Simulation summary

compound & symmetry & system & method & remark & result \\
\hline
alpha-Al2O3 & R-3c & Cl on O's site next to Hf on Al's site, charge +1, spin 1/2, about C1 symmetry, nucleus: Hf with 5 O at 2.00 to 2.22 Å and 1 Cl at 2.37 Å, part of the defect and with the most spin & hybrid DFT (HSE06) & hardly checked against measurements for such a metal; the orbital term is left out, and may be large; the isotropic part lacks core polarization & smallest-magnitude principal value of the ¹⁷⁷Hf hyperfine tensor -42.8 MHz; hafnium-177 hyperfine interaction tensor eigenvalue with the middle absolute value -52.1 MHz; hafnium-177 hyperfine interaction tensor eigenvalue farthest from zero -102 MHz \\
the gas-phase protolysis SiH(N(CH3)2)3 + N2H4 → SiH(N(CH3)2)2(NHNH2) + HN(CH3)2 & - & - & transition-state theory with Eckart tunneling on PBE0-D3(BJ)//ωB97X-D3(BJ) & the same calculation in ωB97M-V missed its lab check on rates & log10 of the bimolecular rate constant in cm³/(molecule·s) at 100 °C (high-pressure limit) -28.8; log10 of the bimolecular rate constant in cm³/(molecule·s) at 200 °C (high-pressure limit) -26.0; log10 of the bimolecular rate constant in cm³/(molecule·s) at 300 °C (high-pressure limit) -24.1; log10 of the bimolecular rate constant in cm³/(molecule·s) at 400 °C (high-pressure limit) -22.8 \\